Computed values

hydrogen interstitial close to the amorphous La2O3/amorphous SiO2 interface, host a-SiO2, depth from interface 2: 3.5 Å, bonded neighbors: 1 O at q = +1, 1 Si at q = -1 | HSE06 (remark: one site in one model; one charge is only metastable; includes a wider rearrangement of the stack; this method missed its lab check) | (+1/0) charge transition level above the a-La2O3 VBM: 4.84 eV | (+1/0) charge transition level below the CBM of amorphous La2O3: -0.12 eV | (+1/0) charge transition level above the a-SiO2 VBM: 7.04 eV | (+1/0) charge transition level below the CBM of amorphous SiO2: 0.43 eV
reaction CH3OH* → CH3* + OH* on Ir(111) precovered with 1.9 hfac per nm², 1.61 nm² cell, hfac: hexafluoroacetylacetonate | r2SCAN+rVV10//rev-vdW-DF2 (remark: the same calculation in rev-vdW-DF2 missed its lab check on clean surfaces' barriers) | reaction barrier measured from the adsorbed reactant: 2.27 eV | transition-state energy relative to the gas-phase reactant: 1.04 eV
a-SiO2 surface at a coverage of 4.1 OH/nm², band of the bend of OH bonded to Si (the higher in wavenumber of 2 such; one mode per cell) at the reacting site after the step O-H* + O-Hf(OH)3* → (O)2Hf(OH)2* + H2O (earlier: HfCl4 binds at O-H and loses Cl as HCl, then H2O replaces the grafted group's Cl with OH, releasing HCl (three times)), A_cell = 1.5 nm² | r2SCAN+rVV10 (remark: one small patch, and a learned potential made the glass; the product may have lower forms) | band composition (share of the assigned motion): 75 %
ferroelectric Pca2_1 HfO2(001) film sandwiched between Ti-terminated TiN(111) electrodes under short-circuit conditions, 8 cation planes thick, rock-salt TiN strained to fit the film, abrupt single-domain model, polarization counted from cubic fluorite, with 1/2 O added for each outermost cation at its top interface, polarized toward the top interface | RPBE on r2SCAN+rVV10 geometries (remark: not checked against measurements) | out-of-plane electric field Ez inside the film (negative if antiparallel to P): -1.0 MV/cm
amorphous In-Zn oxide (In:Zn = 5:1), H atom (of a hydroxyl; nearest O at 0.984 and 1.91 Å; its O has In at 2.23 Å (which has 6 O), In at 2.26 Å (5 O), In at 2.28 Å (5 O)) at interstitial H (charge +1; as a hydroxyl; nearest metals In at 2.4 Å, In at 2.6 Å, Zn at 2.8 Å, In at 2.8 Å and In at 2.8 Å) | HSE06 on r2SCAN geometries (remark: such values missed their lab check, which had only other elements; a learned potential made the glass) | quadrupolar coupling C_Q(²H): 0.242 MHz | quadrupole asymmetry parameter η: 0.06
pristine (001) facet of C54-type TiSi2, surface Ti atom (bonded to H and 8 Si, and to Si of the adsorbate; level with the adsorbate-free surface's top heavy atom; one of 2 alike) beside reacted SiH3Cl (split into SiH3 (on Si and Ti) and Cl (on Ti)), adsorbate coverage of 0.64 per nm² | PBEsol ΔSCF on r2SCAN+rVV10 geometries (remark: its lab check passed, but had no case like this; the thin slab distorts; the surface is metastable, as it has a lower form; other products may be lower) | ΔEB(Ti 2p3/2) relative to the substrate line: 0.47 eV
gas-phase dissociative ionization e⁻ + BCl2(hfac) → BCl(hfac) + Cl⁺ + 2 e⁻, hfac: hexafluoroacetylacetonato | PBE0-D3(BJ)//ωB97X-D3(BJ) (remark: not checked against measurements) | 0 K thermochemical threshold energy: 15.51 eV
reaction Pt(CH2CHCH2)2(g) + O3(g) → Pt(s) + 2 CH2CCH2(g) + O2(g) + H2O(g) | r2SCAN+rVV10//rev-vdW-DF2 (remark: this method missed its lab check, putting depositions too far uphill) | ΔEel for the reaction: -2.26 eV | reaction free energy ΔG(T = 200 °C, pi = 1 bar for each gas): -3.99 eV | reaction free energy ΔG(T = 300 °C, pi = 1 bar for each gas): -4.32 eV | reaction free energy ΔG(T = 400 °C, pi = 1 bar for each gas): -4.65 eV
gas-phase dissociative ionization e⁻ + NbF5(OMe2) → NbF4(OMe2)⁺ + F + 2 e⁻ | PBE0-D3(BJ)//ωB97X-D3(BJ) (remark: not checked against measurements) | 0 K thermochemical threshold energy: 12.22 eV
Si–Ge oxidation by H2O2(aq) in SiGe modeled as the Si(OH)3-Ge(SiH3)3 cluster, microsolvated by 3 additional H2O, c(etchant) = 1 mol/L, oxidation in multiple steps | r2SCAN-D4/SMD//B3LYP-D4 (remark: this method missed its lab check; the change with temperature is unreliable; ωB97M-V's barriers for Ge and SiGe are far above those from measured etch rates) | log10 of the Eyring rate constant per bond (s⁻¹) at 80 °C and 1 M etchant: 3.2
[Ba(C4H5O6)(H2O)8]⁺(aq), tricapped trigonal prismatic, singlet, ligand bound by 1 carboxyl O, protonated at alcohol O ×2 and carboxyl O; ligand, in any protonation state: L-tartrate | ωB97M-V/SMD//B3LYP-D4 with 12 explicit outer waters | Σq_IAO(outer H2O): 0.22 e
hydroxylated (-111) surface of monoclinic ZrO2 with 4.5 bridging OH groups per nm², N atom (bonded to 2 C and Ti, and to Zr of the surface; N-C 1.47 Å, N-Ti 2.00 Å, N-surface Zr 2.44 Å) of intact adsorbed Ti(NMe2)4, adsorbate coverage of 0.75 per nm² | HSE06 ΔSCF on r2SCAN+rVV10 geometries (remark: its lab check passed, but had no case like this; a bond of the surface opens) | N 1s core ionization energy (relative to the vacuum level of the surface with no adsorbate, calibrated using one experimental peak): 402.97 eV
gaseous Bi(SH)3, name: tris(sulfanyl)bismuth | binary-encounter-Bethe (BEB) theory on G0W0 levels//ωB97X-D3(BJ) (remark: not checked against measurements) | total electron-impact ionization cross section Q_ion(10 eV): 0.298 Å² | total electron-impact ionization cross section Q_ion(12 eV): 1.94 Å² | total electron-impact ionization cross section Q_ion(15 eV): 5.07 Å² | total electron-impact ionization cross section Q_ion(20 eV): 9.64 Å² | total electron-impact ionization cross section Q_ion(30 eV): 15.1 Å² | total electron-impact ionization cross section Q_ion(50 eV): 18.2 Å²
one P atom on suspended 1H-WSe2 monolayer with a closest-spaced top–bottom pair of Se vacancies | r2SCAN+rVV10 (remark: barely checked against measurements) | BE at the most stable site (vs. gas-phase atom, positive if bound): 4.62 eV | ΔE_trap at the deepest site (relative to a pristine-sheet adatom, negative if trapped): -4.24 eV
bixbyite In2O3, hafnium replacing indium next to a fluorine interstitial defect, charge state 0, at the In site coordinated by 6 O at 2.13–2.23 Å | r²SCAN | average Bader charge of 2 O atoms 2.0 Å from the defect center: -1.29 e | atoms-in-molecules (AIM) charge of one oxygen atom 2.1 Å from the defect's center: -1.31 e | atoms-in-molecules (AIM) charge of one oxygen atom 2.5 Å from the defect's center: -1.32 e | average Bader charge of 2 In atoms 2.9 Å from the defect center: 1.98 e | atoms-in-molecules (AIM) charge of one oxygen atom 3.0 Å from the defect's center: -1.32 e | atoms-in-molecules (AIM) charge of one indium atom 3.1 Å from the defect's center: 1.96 e
F⁻-induced cleavage of the Si-C bond of SiF3-CF3 in water (cluster model of an as-deposited or plasma-treated low-k film), 3 additional explicit water molecules, 1 M etchant, associative mechanism | ωB97M-V/SMD//B3LYP-D4 (remark: this method missed its lab check) | free-energy difference at 25 °C (first intermediate, an adduct, minus separated reactants): -86.6 kJ/mol | ΔG(separated reactants → transition state 2) for forming the Si–O bond at 25 °C: -74.7 kJ/mol | Gibbs free energy of the second intermediate (adduct) relative to the separated reactants at 25 °C: -101.8 kJ/mol | ΔG of TS3 relative to separated reactants (Si–C bond breaking, H transfer, 25 °C): 15.3 kJ/mol | free energy of the product complex with respect to the isolated reactants at 25 °C: -181.4 kJ/mol
fluorinated m-ZrO2(-111) with 18.0 F/nm², reaction ZrCl3* + F* + HCl(g) → ZrCl4* + HF(g) at a top Zr atom (originally bonded to 6 F; already out on the surface, 6.4 Å from its lattice site), rebuilt surface, 1.33 nm² simulation cell | RPBE//r2SCAN+rVV10 (remark: not checked against measurements; a state may be metastable; the surface has many rebuilt forms, and lower ones may exist; the surface is metastable, as it has a lower form) | ligand uptake energy (negative = exothermic): 0.83 eV
rocksalt MgO, gallium replacing magnesium next to nitrogen replacing oxygen, most favourable atomic arrangement for each defect charge | r²SCAN (remark: the pair may not be bound; the supercell may bias an open shell's anisotropy; not checked against measurements) | lowest principal elastic dipole moment at charge +2 and EF = Ev (positive sign: defect expands the lattice): 4.2 eV | middle of the three eigenvalues of the elastic dipole P, charge state q = +2, Fermi level pinned at the VBM, P > 0 for expansion: 6.0 eV | elastic dipole tensor, max. principal value (q = +2, EF at VBM, > 0 for expansion): 6.0 eV
beta-Si3N4 (P63/m), B on Si's site next to Ti on Si's site, charge 0, spin 1/2, about Cs symmetry, nucleus: Ti with 4 N at 1.86 to 1.96 Å, part of the defect, 1.96 Å from the atom with the most spin | PBEsol on HSE06 geometries (remark: transition-metal guests' couplings missed their lab check) | A_iso(⁴⁷Ti): 3.96 MHz | A_dip(⁴⁷Ti) (A∥ = A_iso + 2A_dip): -0.91 MHz
ZnEt2 adsorbed on bare Ge(111), with adatoms and rest atoms (2×2), coverage 0.60 per nm², reacted: split into ZnC2H5 (on Ge) and C2H5 (on Ge), 1 Zn-C bond opened | rev-vdW-DF2//r2SCAN+rVV10 (remark: the same calculation in r2SCAN+rVV10 missed its lab check; other products may be lower) | energy of reactive adsorption from the gas phase, negative for exothermic adsorption: -1.57 eV
GaN (P63mc), interstitial Na at the threading mixed (a+c) dislocation, Burgers vector 1/3⟨11-23⟩, line along [0001], glide plane (1-100), lowest core structure found, one defect per 10.4 Å of line | r²SCAN | shortest interatomic distance from Na in the bulk crystal (charge state +1): 2.13 Å | q_Löwdin(Na), bulk, defect charge +1: 0.87 e
rutile TiO2 with 2 Sc for Ti and 1 O vacancy in 8 formula units, lowest arrangement found, (110) film clamped to the lattice of IrO2, space group Imm2, the ideal rutile cell's axes a ≤ b | r2SCAN+rVV10 (remark: not checked against measurements; for one orientation of the dopants; the film keeps a shear from its dopants' order; undoped rutile TiO2 comes out much too soft; includes local shifts around the defects) | formal-charge ionic polarization: 11.6 μC/cm2
hydrogen-terminated silicon (110) with one Si-H bond per top-layer atom, etch step (*Si)(*SiH)2SiF + H2O2(g) → (*Si)(*SiH)SiF(OH) + *SiH(OH) (H2O2 breaking the Si-Si chain bond), 1.25 nm² slab model | r2SCAN+rVV10 (remark: its k-points omit Γ, so the gap may be too wide) | computed band gap of the thin slab before the reaction step, including surface states: 2.08 eV | computed Eg (thin slab with surface states, after the step, any gaseous product desorbed): 2.06 eV
O-precovered Ru(0001) (5.9 O per nm²) with adsorbed HCOOH, lateral cell area: 1.02 nm² | r2SCAN+rVV10//rev-vdW-DF2 (remark: the same calculation in rev-vdW-DF2 missed its lab check on clean surfaces) | energy of adsorption (negative = exothermic): -1.21 eV | adsorption energy penalty vs. the clean surface (positive = weaker binding): -0.19 eV